[r2SCAN+rVV10] tetragonal BaTiO3(110) with a TiAl3(001) overlayer: shortest distance across = 1.83 Å, interface dipole = 0.604 eV
[r2SCAN+rVV10] MgF2(110) with a Sn(100) overlayer: shortest distance across = 2.58 Å, interface dipole = 0.0311 eV
[r2SCAN+rVV10] rhombohedral MoS2(0001) with a Pd4S(100) overlayer: shortest distance across = 2.30 Å, interface dipole = 0.0390 eV
[r2SCAN+rVV10] AlSb(110) with a TiTc(110) overlayer: shortest distance across = 2.51 Å, interface dipole = 0.198 eV
[r2SCAN+rVV10] cubic C(100) with a TiS2(0001) overlayer, coincidence cell 3: shortest distance across = 1.74 Å
[r2SCAN+rVV10] NaYS2(0001) with a Zr5Te6(10-10) overlayer: shortest distance across = 3.19 Å, interface dipole = 1.18 eV
[r2SCAN+rVV10] Fm-3m Pt(110) on R-3m CuAlO2(01-12): shortest distance across = 2.17 Å, interface dipole = 1.08 eV
[r2SCAN+rVV10] IrF3(10-11) with a MgAu(110) overlayer: shortest distance across = 1.84 Å, interface dipole = -2.69 eV
[r2SCAN+rVV10] BaZrO3(100) with a Ni3P(110) overlayer: shortest distance across = 2.03 Å, interface dipole = 1.66 eV
[r2SCAN+rVV10] P63/mmc Re(10-11) on Pbcn MgNb2O6(100): shortest distance across = 2.03 Å, interface dipole = 1.95 eV
[r2SCAN+rVV10] TeO2(100) with a WC(10-10) overlayer, coincidence cell 3: shortest distance across = 2.94 Å, interface dipole = 0.177 eV
[r2SCAN+rVV10] Im-3m Mo(100) on I-42d CuAlTe2(001): shortest distance across = 2.66 Å, interface dipole = -1.36 eV
[r2SCAN+rVV10] Pnma Cr3C2(100) on P63/mmc Al5C3N(0001): shortest distance across = 1.97 Å, interface dipole = 1.29 eV
[r2SCAN+rVV10] Fm-3m Ag(100) on P42/mnm MgF2(100): shortest distance across = 2.55 Å, interface dipole = -0.0436 eV
[r2SCAN+rVV10] P6/mmm YSi2(10-11) on Pnna GeAsSe(001): shortest distance across = 2.88 Å, interface dipole = -0.161 eV
[r2SCAN+rVV10] SnO2(100) with a ScNi2(100) overlayer: shortest distance across = 1.90 Å, interface dipole = -2.33 eV
[r2SCAN+rVV10] P63/mmc Dy(10-10) on Fddd SrN6(001): shortest distance across = 2.14 Å, interface dipole = 0.936 eV
[r2SCAN+rVV10] Fm-3m ThSe(100) on P-3m1 PtS2(0001): shortest distance across = 2.53 Å, interface dipole = -3.24 eV
[r2SCAN+rVV10] Pt2Si3(0001) with an In(101) overlayer: shortest distance across = 2.74 Å
[r2SCAN+rVV10] Fm-3m TaN(100) on Pmn21 Cu2ZnSiS4(110): shortest distance across = 2.56 Å, interface dipole = -0.953 eV
[r2SCAN+rVV10] RbLuS2(10-14) with an Ag(110) overlayer: shortest distance across = 2.55 Å, interface dipole = 1.48 eV
[r2SCAN+rVV10] P63/mmc C(0001) on Fm-3m LiF(100): shortest distance across = 3.12 Å, interface dipole = 0.0566 eV
[r2SCAN+rVV10] LiC(112) with a ThGe(100) overlayer: shortest distance across = 1.93 Å, interface dipole = 0.894 eV
[r2SCAN+rVV10] Bi12SiO20(110) with a Ta(110) overlayer, coincidence cell 2: shortest distance across = 1.99 Å, interface dipole = 0.362 eV
[r2SCAN+rVV10] SrCaSn(101) with a Hf(10-10) overlayer, coincidence cell 2: shortest distance across = 2.88 Å, interface dipole = 1.39 eV
[r2SCAN+rVV10] Ba2In2O5(100) with an Ag(100) overlayer: shortest distance across = 2.06 Å, interface dipole = -0.378 eV
[r2SCAN+rVV10] ScTaO4(010) with a NiGe(001) overlayer: shortest distance across = 1.97 Å, interface dipole = 0.954 eV
[r2SCAN+rVV10] InVO4(010) with a Pd(100) overlayer, coincidence cell 2: shortest distance across = 2.06 Å, interface dipole = -1.74 eV
[r2SCAN+rVV10] P-6m2 WC(10-10) on Pnma GeSe(100), fit 2: shortest distance across = 1.94 Å, interface dipole = 0.769 eV
[r2SCAN+rVV10] Pd3S(001) with a Sn(101) overlayer: shortest distance across = 2.66 Å
[r2SCAN+rVV10] AgGaSe2(110) with a Si(111) overlayer: shortest distance across = 2.31 Å
[r2SCAN+rVV10] BiF3(100) with a VTc(111) overlayer: shortest distance across = 1.79 Å, interface dipole = -2.64 eV